Calculated properties

transition-state theory on RPBE//r²SCAN+rVV10 gives the etch step (*Si)SiF3 → *SiF + SiF2(g) (SiF2 leaving; once the site has reacted with 2 HF) on Si(100)-(2×1), with one H on each dimer atom (1.18 nm² cell) (remark: r2SCAN+rVV10 missed its lab check on barriers) a log10 k for crossing the barrier at 25 °C (k in s⁻¹) of -18.6, a log10 k for crossing the barrier at 250 °C (k in s⁻¹) of -4.8 and a log10 k for crossing the barrier at 600 °C (k in s⁻¹) of 2.6.
transition-state theory on HSE06-D3(BJ)//r²SCAN+rVV10 predicts that the reaction O-Hf(C5H5)(NMe2)2* + O3 → O-Hf(C5H5)(NMe2)(NMeCH2-OOOH)* (oxidant's insertion; following O-H* + HfCp(NMe2)3 → O-Hf(C5H5)(NMe2)2* + HNMe2; the grafted Hf is bonded to one O of the surface) on hydroxylated α-cristobalite SiO2(101) with 4.9 single silanols per nm² (in-plane supercell area 1.63 nm²) (remark: not checked against measurements; a barrierless path may exist; a higher saddle may lie on the way; a lower path may exist; an electron probably moves on adsorption; its electronic state is in doubt; one determinant describes ozone poorly; the surface has already gained unpaired spins) has a log10 k_ads→TS (k in s⁻¹) at 100 °C of 6.1, a log10 k_ads→TS (k in s⁻¹) at 200 °C of 7.3, a log10 k_ads→TS (k in s⁻¹) at 300 °C of 8.1 and a log10 k_ads→TS (k in s⁻¹) at 400 °C of 8.6.